First-principles data

| formula | space group | system | theory | remark | result | experimental value |
|---|---|---|---|---|---|---|
| In5Al2P4Sb3 | Cm | neutral Sb monovacancy (next to 4 In), 42-atom supercell, elemental reference states | GAM | doubtful: it includes the strain energy of another functional's geometry | E_form 0.7 eV | - |
| orthorhombic lanthanum orthotantalate | - | Bi substitutional on Ta, site fraction 1/4 | MACE-MPA-0 (machine-learned potential) | - | substitutional energy 7.8 eV | - |
| α-dimagnesium tricarbide | - | (001) facet, 3.7 Å slab | AM05 | doubtful: it includes the strain energy of another functional's geometry | surface energy 1.1 J/m² | - |
| Hg2Zn3Se3Te2 | Cm | In substitutional on Zn (site 1 of 3), site fraction 1/9 | DFT (r2SCAN) | - | lattice parameter a 14.34 angstrom; b lattice parameter 4.285 angstrom; c 10.53 angstrom; ⟨dNN⟩ (dopant site, 4-fold coordination) 2.764 angstrom; relative change in volume per atom 2.716 % | - |
| HfZr11Al12 | Imm2 | - | DFT (r2SCAN) | - | lattice parameter a 8.546 angstrom; b lattice parameter 10.08 angstrom; c 10.90 angstrom | - |
| trirutile Ta2VO6 | - | Na substitutional on vanadium, site fraction 1/4 | DFT (r2SCAN) | not the ground state | total magnetic moment per cell 8 μ_B; largest single-site spin moment (m_max) 2.094 μ_B | - |
| PbClBr | Pnma | - | vdW-DF3-opt2 | - | calculated band-gap energy 3.4 eV | - |
| ThOsSi3 | I4mm | (100) facet, 12.6 Å slab | MS-PBEl | - | work function 4.1 eV | - |
| WRuB4 | P-6m2 | - | DFT-PBEsol | - | density of states N(E) averaged over approximately EF ± 0.2 eV 0.321 states/eV per atom; Hill shear modulus 219.3 GPa; E_VRH 535.0 GPa; c11 525.1 GPa; c12 207.6 GPa; c13 126.9 GPa | - |
| Nb4MoCN4 | P3m1 | neutral Nb on the Mo site, 40-atom supercell, elemental reference states | hybrid DFT (HSE06) | doubtful: it includes the strain energy of another functional's geometry | E_form -1.0 eV | - |
| InGaSb2 | I-42d | (110) surface, 11.2 Å film | HSE03 | - | calculated direct gap Eg,dir 0.924 eV | bulk Ga0.5In0.5Sb (alloy, F-43m): band gap 0.43 eV |
| Ag2ZnSiO4 | I-4 | (100) facet, 12.4 Å slab | DFT (LDA) | doubtful: it includes the strain energy of another functional's geometry | surface energy 1.1 J/m² | - |
| Ir3PtGe4 | Pm | neutral Ge self-interstitial, periodic cell with 32 atoms | hybrid DFT (HSE06) | - | density of states N(E) averaged over approximately EF ± 0.4 eV 0.128 states/eV per atom | - |
| K2NiF4-type Sr2VO4 | - | (001) facet, 18.9 Å slab | r2SCAN+rVV10 | - | magnetic moment per atom 0.1 μ_B/atom | - |
| In2GaAlSb4 | P-4m2 | neutral Ga on the In site, 32-atom supercell, elemental reference states | PET-OMat-S (machine-learned potential) | - | E_form 0.0 eV | - |
| Pd6CuIn5 | C2/m | - | HISS | - | density of states N(E) averaged over approximately EF ± 0.4 eV 0.288 states/eV per atom | - |
| Hf2CrRh | P4/mmm | (110) surface, 4.5 Å film | DFT-PBEsol | - | magnetic moment per atom 0.6 μ_B/atom | - |
| Sr2CuO2ClI | I4mm | (100) facet, 4.0 Å slab | DFT-PBEsol | - | surface energy 0.7 J/m² | - |
| SnGe4 | Cm | Bi substituting for Sn (site 1 of 2), 1 in 6 | r2SCAN+D3(BJ) | doubtful: it includes the strain energy of another functional's geometry | substitutional energy 1.1 eV | - |
| In3Se2S | P3m1 | neutral Se monovacancy (site 1 of 4), 48-atom supercell, elemental reference states | HSE06+D3(BJ) | doubtful: it includes the strain energy of another functional's geometry | E_form 2.9 eV | - |
| IrRh2 | I41/amd | (001) surface, 17.1 Å film | DFT-PBEsol | - | surface energy 3.2 J/m² | - |
| BaMgCuAs2 | I-4m2 | (100) surface, 8.4 Å film | WC | doubtful: it includes the strain energy of another functional's geometry | surface energy 0.9 J/m² | - |
| clinopyroxene MgGeO3 | C2/c | Sc substituting for Mg (site 2 of 2), 1 in 8 | hybrid DFT (HSE06) | doubtful: it includes the strain energy of another functional's geometry | substitutional energy 0.0 eV | - |
| NbVMo8Si6 | C2 | neutral Si monovacancy (next to 8 Mo and 2 Si), 32-atom supercell, elemental reference states | DFT (r2SCAN) | - | E_form 2.4 eV | - |
| Co6Pd | I4/mmm | - | PET-OMat-S (machine-learned potential) | - | Hill shear modulus 90.38 GPa; E_VRH 226.9 GPa; c11 304.6 GPa; c12 46.72 GPa; c13 121.8 GPa; c33 204.2 GPa | - |
| Sr3Cu2O5 | Immm | (010) surface, 3.9 Å film | hybrid DFT (HSE06) | doubtful: it includes the strain energy of another functional's geometry | surface energy 1.0 J/m² | - |
| AgBC4N4 (silver tetracyanoborate) | P-43m | Zr substitutional on Ag, site fraction 1/4 | HSE03 | - | calculated widest band gap in the vicinity of the Fermi level 3.452 eV; total magnetic moment per cell 1 μ_B; largest single-site spin moment (m_max) 0.505 μ_B | - |
| Cs2HfBrCl4I | I4mm | - | DFT (LDA) | doubtful: it includes the strain energy of another functional's geometry | mixing energy relative to Cs2HfBr5I and Cs2HfCl5I in the I4mm structure -1.709 meV per atom | - |
| MnFe2CoNi2 | P4mm | (110) surface, 3.5 Å film | HSEsol | - | work function 4.2 eV | - |
| Al4PAsSb2 | P3m1 | - | DFT (r2SCAN) | - | volume per atom 25 Å^3/atom | - |
| RuCo2Cu | P4/mmm | neutral Ru-on-Cu antisite, 32-atom cell | DFT-PBEsol | - | density of states N(E) averaged over approximately EF ± 0.4 eV 1.293 states/eV per atom; spin polarization near the Fermi level -26.23 %; total magnetic moment per cell 32.3 μ_B; largest single-site spin moment (m_max) 1.615 μ_B | - |
| Hf3NbMo2N6 | R3 | Zr substitutional on Hf (site 3 of 3), site fraction 1/12 | AM05 | doubtful: it includes the strain energy of another functional's geometry | substitutional energy 0.1 eV | - |